Crystal & Symmetry & Case & Method & Remark & Result \\
\hline
MgCuPdZn & F-43m & - & WC & - & average volume per atom 14.1 Å³ per atom \\
Mg$_{6}$NbV$_{2}$Pb$_{3}$ & C2/m & on the lattice of Mg6Ti2NbPb3 & DFT-r2SCAN & - & mean nearest-neighbor separation 3.029 angstrom; mean bond length between the V site and its 12 nearest neighbours 3.069 angstrom \\
VSnS2Se2 & P-3m1 & - & PBEsol+DMFT & - & maximum long-time d-shell magnetic moment in the paramagnetic phase 0.947 μB; maximum instantaneous local moment of a d shell 1.991 μB; mass enhancement factor 1.928 \\
CaPtPb$_{2}$O$_{6}$ & Cmmm & +1.5% uniaxial strain along [100] & MACE-MPA-0 (machine-learned potential) & - & E(ε) − E(0) 1.463 meV atom⁻¹; uniaxial stress (+ tensile, − compressive) 2.108 GPa \\
Fe$_{2}$Zn$_{2}$Ge & P-3m1 & - & DFT-HSE06 & - & compression modulus 89 GPa \\
Fr$_{2}$Ag$_{3}$Au$_{3}$S$_{4}$ & P-1 & - & DFT-PBEsol & - & formation energy from the elements -0.43 eV atom⁻¹ \\
Ta$_{8}$Al$_{2}$SiGe & P422 & - & PET-OMat-S (machine-learned potential) & - & v$_{t}$ (polycrystal) 2.676 km s⁻¹; Debye temperature from elastic constants 346.1 K \\
WNi$_{3}$Cu$_{2}$ & P4/mmm & - & DFT-HSE06 & - & density of states within about 0.2 eV of the Fermi energy 0.458 states/eV per atom \\
BaAgZnAs2 & I-4m2 & - & DFT-HSE06 & doubtful: it includes the strain energy of another functional's geometry & formation energy from the elements -0.61 eV atom⁻¹ \\
Mg6Ag2Pd & P-3m1 & - & DFT-r2SCAN & - & formation energy from the elements -0.25 eV atom⁻¹ \\
ordered InZr$_{0.5}$Ti$_{0.5}$ & P4mm & - & DFT-r2SCAN & - & in-plane ρλ product 12.01 10⁻¹⁶ Ω m²; ρλ along the c-axis 19.12 10⁻¹⁶ Ω m² \\
Sn$_{2}$Te$_{3}$ & C2/m & - & r²SCAN+rVV10 & - & average volume per atom 31.8 Å³ per atom \\
Rh$_{3}$Zn & P4/mmm & on the lattice of Cu3Zn & DFT-PBEsol & - & density of states within about 0.2 eV of the Fermi energy 0.977 states/eV per atom; average Fermi velocity 3.615 10⁵ m/s; direction-averaged Drude plasma frequency 6.573 eV; free-carrier plasma energy in the ab plane 7.129 eV; c-axis unscreened plasma energy 5.289 eV; (ρλ)_avg over directions 6.104 10⁻¹⁶ Ω m² \\
Zr7Cr & Cmmm & - & SevenNet-0 (machine-learned potential) & - & average volume per atom 22.1 Å³ per atom \\
stannite Cu$_{2}$ZnSnS$_{4}$ & - & - & DFT-HSE06 & - & calculated minimum direct band gap 1.260 eV \\
Sn3SiGe4 & Cm & -3% uniaxial strain along [001] & DFT-r2SCAN & - & lowest zone-center optical phonon frequency (negative if imaginary) 35.37 cm⁻¹ \\
CGe$_{2}$Pb$_{2}$Si$_{3}$ & C2 & - & DFT-HSE06 & - & formation energy from the elements 0.42 eV atom⁻¹ \\
MoPd$_{3}$Zn$_{2}$ & P4/mmm & - & GAM & - & formation energy from the elements -0.31 eV atom⁻¹ \\
ordered SnSe$_{1.5}$Te$_{0.5}$ & P3m1 & - & r²SCAN+D3(BJ) & - & formation energy from the elements -0.34 eV atom⁻¹ \\
Na2CdSSe & Cm & - & DFT-r2SCAN & - & largest normal-mode wavenumber at the simulation cell's Brillouin-zone center 291.6 cm⁻¹ \\
Zr$_{3}$PtRh$_{2}$Zn$_{3}$ & P-62m & - & DFT-PBEsol & - & formation energy from the elements -0.69 eV atom⁻¹ \\
YCd2SbO6 & R3 & on the lattice of YCd2AsO6 & DFT-r2SCAN & - & total (electronic + ionic) dielectric constant 14.3 \\
ZnInAlSe2S2 & C2 & - & r²SCAN+rVV10 & - & energy of mixing ΔE$_{mix}$ (reference states: ZnInAlS$_{4}$ and ZnInAlSe$_{4}$, both in space group I-4) 4.015 meV atom⁻¹ \\
SrCaAuP & F-43m & - & N12 & - & average electron effective mass 0.15 m₀ \\